amorphous InGaZnO4 (cooled at 270 K/ps), In atom (neighbours O at 2.11, 2.19, 2.21, 2.23 and 2.41 Å; H at 1.76 Å; nearest metal Ga at 3.01 Å; 1.76 Å from the defect) at interstitial H (charge -1; as H on metal; nearest metals In at 1.8 Å, In at 2.8 Å, Zn at 3.1 Å, Ga at 3.1 Å and Zn at 3.3 Å)
functional: r²SCAN ΔSCF
remark: not checked against measurements; a learned potential made the glass; usually not the lowest form at this charge; without the cell's charged background, about 0.2 eV higher per unit of positive charge
core-electron binding energy shift ΔCEBE of In 3d from the In mean in the defect-free film: -0.63 eV